D019 Mg3Cd
functional: DFT (r2SCAN)
volume per atom: 21.4 A^3/atom

Y2MgAl2 in Cmmm
functional: DFT (r2SCAN)
density of states at the Fermi energy: 0.70 per eV per atom

C7H14CuN4S2 in P2_1
functional: r²SCAN+rVV10
modulus of elasticity in shear: 6.7 GPa
Young's modulus: 17.3 GPa
Poisson's ratio (μ): 0.29
D_calc: 1.71 g/cm3
bulk modulus of elasticity: 13.7 GPa
AU: 0.59

Ba2Co2F11 in P32
functional: r²SCAN+U shifted to the HSE06 gap
energy at which direct absorption first reaches 1 per micrometre: 4.01 eV
computed onset energy in excess of the band gap Eg: 0.01 eV
energy at which direct absorption first reaches 10 per micrometre: 4.88 eV
optical absorption coefficient for vertical transitions at a wavelength of 589 nm: 0.00 per μm
ideal PCE at 0.5 μm absorber thickness (direct transitions only): 0.0 %